DFT results

Q: What does PET-OMAD-S (machine-learned potential) give for Bi3AlIn2 (Cm)?
A: The formation energy per atom is 0.07 eV/atom.

Q: What does r2SCAN+rVV10 give for Ba5Sb3P (Cmc2_1)?
A: The formation energy per atom is -1.27 eV/atom.